First-principles data

At the PET-OMat-S (machine-learned potential) level, Ba2ScSnO6 in P4/mmm (P4/mmm order with 67% unlike pairs) shows a ΔE relative to the Fm-3m configuration of 9.100 meV per atom. According to HISS, Ba2MnTeO6 in P4/mmm (P4/mmm order with 33% unlike pairs) (remark: doubtful: it includes the strain energy of another functional's geometry) has a ΔE relative to the Fm-3m configuration of 205.6 meV per atom. At the HSE level, Ba2TiRuO6 in P4/mmm (P4/mmm order with 33% unlike pairs) (remark: doubtful: it includes the strain energy of another functional's geometry) shows a ΔE relative to the Fm-3m configuration of 72.53 meV per atom. At the AM05 level, Pb2HfTiO6 in P4/mmm (P4/mmm order with 33% unlike pairs) (remark: doubtful: it includes the strain energy of another functional's geometry) shows a ΔE relative to the Fm-3m configuration of 13.51 meV per atom. At the GGA-PBEsol level, MgPd2Zn in P4/mmm (P4/mmm order with 33% unlike pairs) shows a ΔE relative to the Fm-3m configuration of 4.888 meV per atom. According to HSE, K2TaAlO6 in P4/mmm (P4/mmm order with 67% unlike pairs) (remark: doubtful: it includes the strain energy of another functional's geometry) has a ΔE relative to the Fm-3m configuration of 15.73 meV per atom. According to PET-OMat-S (machine-learned potential), Ni2MnSb in P4/mmm has a ΔE relative to the Fm-3m configuration of 113.0 meV per atom. At the GGA-PBEsol level, HfCo2Sn in P4/mmm shows a ΔE relative to the Fm-3m configuration of 166.5 meV per atom. According to revPBE0, Ca6SnSiO2 in P4/mmm (P4/mmm order with 33% unlike pairs) (remark: doubtful: it includes the strain energy of another functional's geometry) has a ΔE relative to the Fm-3m configuration of -4.466 meV per atom. At the LDA (VWN) level, Sr2HgGe in Pm-3m (remark: doubtful: it includes the strain energy of another functional's geometry) shows a ΔE relative to the Fm-3m configuration of 45.12 meV per atom. According to r²SCAN, ZrPt2In in Pm-3m (remark: doubtful) has a ΔE relative to the Fm-3m configuration of 43.47 meV per atom. According to GGA-PBEsol, MgZrF6 in P4/mmm (P4/mmm order with 33% unlike pairs) has a ΔE relative to the Fm-3m configuration of 273.6 meV per atom. According to PET-OMat-S (machine-learned potential), Ti2MnFe in P4/mmm (P4/mmm order with 67% unlike pairs) has a ΔE relative to the Fm-3m configuration of -2.265 meV per atom. According to r²SCAN, InFeIr2 in Pm-3m (remark: doubtful: it includes the strain energy of another functional's geometry) has a ΔE relative to the Fm-3m configuration of -22.22 meV per atom. At the DFT-LDA level, Pb2NbIrO6 in P4/mmm (P4/mmm order with 33% unlike pairs) (remark: doubtful: it includes the strain energy of another functional's geometry) shows a ΔE relative to the Fm-3m configuration of 62.83 meV per atom. According to BEEF-vdW, VCo2Ga in Pm-3m (remark: doubtful: it includes the strain energy of another functional's geometry) has a ΔE relative to the Fm-3m configuration of 57.99 meV per atom.